| compound | space group | system | functional | remark | electronic density of states near the Fermi level (within about 0.4 eV) [states/eV per atom] | spin polarization ratio near the Fermi energy [%] | net magnetic moment of the simulation cell (spin only) [μB] |
|---|---|---|---|---|---|---|---|
| tetragonal In2NiPd9 | P4/mmm, no. 123 | Pd-site Fe (Fe_Pd) (site 3 of 4), substitution level 1/18 | HISS | doubtful: the cells may be in different spin or electronic states, so their differences needn't come from the stated change | 0.368 | -16.00 | 7.69 |